Computed values

| crystal | space group | method | result | experimental value |
|---|---|---|---|---|
| CaGa₂IrRh | #119 | r²SCAN | number of 4p electrons per gallium atom in filled states 2.4; gallium 4p band centre (filled states only, Fermi level at zero) -3.11 eV | - |
| In₂La₂Sc | #12 | r²SCAN | ωp 1.37 eV; root-mean-square Fermi velocity 1.88 ×10⁵ m/s; ρλ 53.3 ×10⁻¹⁶ Ω m²; minimum plasma frequency 1.03 eV; maximum Drude plasma frequency 1.69 eV; ρλ along the most favorable axis 34.6 ×10⁻¹⁶ Ω m² | - |
| HfZr2AgN | P4/mmm | r²SCAN | shortest Hf–N distance 2.20 angstrom; shortest Zr–N distance 2.23 angstrom; shortest Zr–Ag distance 3.14 angstrom | - |
| AmLi₆O₆ | #166 | r²SCAN | volume per atom 11.2 Å^3/atom | - |
| Au₂MgSc | #225 | r²SCAN | density of states at the Fermi level 0.47 per eV per atom | - |
| GdHfN2 | R-3m | r²SCAN | Fermi-level DOS including spin-orbit effects 0.24 per eV per atom | - |
| CaGaY | #63 | r²SCAN | maximum ρλ over the transport axes 45.7 ×10⁻¹⁶ Ω m²; current spin polarization 47 % | - |
| BiK₂Mg₂Sb | #99 | r2SCAN+SOC | r²SCAN bandgap including SOC 1.07 eV | - |
| At₇Sb₃Te | #156 | r2SCAN+rVV10 | mean Bader charge on antimony atoms 0.76 e; mean Bader charge on tellurium atoms -0.35 e; mean Bader charge on astatine atoms -0.28 e | - |
| AlRhSi₂Sr | #119 | r²SCAN | partial DOS of Sr 4d states at EF per eV and Sr atom 0.26; partial DOS of Rh 4d states at EF per eV and Rh atom 0.45; partial DOS of Al 3p states at EF per eV and Al atom 0.084; partial DOS of Si 3p states at EF per eV and Si atom 0.21 | - |
| Ni2Pd5Pt2 | C2/m | r²SCAN | density of states at the Fermi level 1.05 per eV per atom | - |
| rock-salt SnSe | Fm-3m | HSE06 | calculated bandgap 0.00 eV | SnSe (Pnma): band gap 0.86 eV (300 K, indirect) |
| KPbSe₂Tl | #12 | HSE06 | calculated bandgap 1.31 eV | - |
| AsCl₈H₂Tl | #2 | r2SCAN+rVV10 | shortest H–Cl distance 1.45 angstrom; shortest As–Cl distance 2.49 angstrom; shortest Tl–Cl distance 2.54 angstrom | - |
| CaN₂Sr | #12 | HSE06 | max. abs. magnetic moment per N atom (within atomic spheres) 0.28 μ_B | - |
| O₄SiTi | #216 | r²SCAN | average electron effective mass 4.40 m0 | - |